| Crystal | Symmetry | Method | Average volume per atom [Å³ per atom] |
|---|---|---|---|
| CuSnSb | P3m1 | DFT-PBEsol | 22 |